Formula, Space group, Method, Remark, "E_mix (ref. CaF2 and MgF2, both Fm-3m) [meV atom⁻¹]"
cubic MgCa3F8, "Pm-3m, cubic", DFT-PBE, doubtful: the cell and its end members may not have kept one structure, 31.23
tetragonal MgCaF4, "P4/mmm, tetragonal", DFT-PBE, doubtful: the cell and its end members may not have kept one structure, 45.91